{"compound": "Ba2Hf3O8(110)", "space_group": "C2/m, no. 12", "system": "17.1 Å thick film", "method": "r²SCAN", "remark": "doubtful: two programs disagree under PBEsol", "calculated smallest direct gap [eV]": 4.328}
{"compound": "LiPoO2Br", "space_group": "P2_1/m, no. 11", "method": "HSEsol", "calculated smallest direct gap [eV]": 4.325}
{"compound": "Ra2TeH2", "system": "film, in (101) orientation,, ca. 8 Å thick, in the ordered crystal's own setting, outermost H sites occupied by F", "method": "HSE06", "calculated smallest direct gap [eV]": 2.090}
{"compound": "SrS2", "space_group": "C2/c", "system": "(010) surface, 4.5 Å film", "method": "r²SCAN+rVV10", "calculated smallest direct gap [eV]": 1.931}